Calculated properties

tetragonal Cs4RbCuO2Te (P4/mmm), +1.12% shear deformation between [110] and [001]
functional: PBEsol
remark: without LO-TO splitting
ω_max(Γ): 608 cm^-1

chalcopyrite magnesium silicon diphosphide (I-42d), P = 1 GPa
functional: r²SCAN
remark: without LO-TO splitting
ω_max(Γ): 489 cm^-1

Zn6SeSTe4 (I222), -2.4% biaxial strain in the (010) plane, other dimensions held
functional: r²SCAN
remark: without LO-TO splitting
ω_max(Γ): 289 cm^-1

monoclinic BaGeS2 (Pm)
functional: PBEsol
remark: without LO-TO splitting
ω_max(Γ): 344 cm^-1

orthorhombic selenious anhydride (Fdd2)
functional: SOGGA
remark: without LO-TO splitting
ω_max(Γ): 805 cm^-1

Cu2CdPbS2Se2 (C2), +1.2% shear strain between [010] and [100]
functional: PET-MAD-S 1.6 (machine-learned potential)
remark: without LO-TO splitting
ω_max(Γ): 284 cm^-1

rhombohedral MgLu2SnO6 (R-3), at the lattice parameters of MgLa2SnO6
functional: r2SCAN+D3(BJ)
remark: without LO-TO splitting
ω_max(Γ): 638 cm^-1

Ba2RuAlO6 (Fm-3m), +3% shear strain between [110] and [001]
functional: SevenNet-l3i5 (machine-learned potential)
remark: not the ground state; without LO-TO splitting
ω_max(Γ): 681 cm^-1

tetragonal Al4SbPBi2 (I-4)
functional: r²SCAN
remark: without LO-TO splitting
ω_max(Γ): 385 cm^-1

monoclinic Al2S2IBr (Cm), +3.6% shear deformation between [010] and [100]
functional: HSE06+D3
remark: without LO-TO splitting
ω_max(Γ): 500 cm^-1

L12 MnNi3 (Pm-3m), ε = +2% along [110], all other strain components zero
functional: PET-OMat-S (machine-learned potential)
remark: without LO-TO splitting
ω_max(Γ): 277 cm^-1

orthorhombic AuGaSSe (I2_12_12_1)
functional: WC
remark: without LO-TO splitting
ω_max(Γ): 337 cm^-1